Simulation summary

Compound & System & Method & Remark & Smallest-magnitude principal value of the ⁴⁷Ti hyperfine tensor [MHz] & Intermediate-magnitude principal value of the ⁴⁷Ti hyperfine tensor [MHz] & ⁴⁷Ti hyperfine matrix eigenvalue with the largest absolute value [MHz] & Core-polarization contribution to the ⁴⁷Ti isotropic hyperfine coupling [MHz] \\
\hline
rutile titanium dioxide & Tc$_\text{Ti}$ center, charge +1, spin 1, about C2 symmetry, nucleus: Ti with 6 O at 1.91 to 2.07 Å, 3.63 Å from the atom with the most spin, mean of 2 alike & HSE06 & hardly checked against measurements for such a metal & -1.39 & -1.41 & -2.24 & 0.29 \\